DFT results

When HgCdSTe (R3m) (on the lattice of HgZnSTe) is calculated with DFT-LDA, the density of states within about 0.2 eV of the Fermi level is 0.048 states/eV per atom.
When copper zinc oxide (CuZnO2) (#156) is calculated with DFT-LDA, the density of states within about 0.2 eV of the Fermi level is 0.620 states/eV per atom and the mean Fermi velocity is 2.294 10⁵ m/s.
When V6SnGe (Pm-3) is calculated with DFT (PBE), the density of states within about 0.2 eV of the Fermi level is 1.411 states/eV per atom.
When TaGe2 (tantalum digermanide) (#139) (pressure: 3 GPa) is calculated with WC+SOC, the density of states within about 0.2 eV of the Fermi level is 0.267 states/eV per atom and the mean Fermi velocity is 7.836 10⁵ m/s.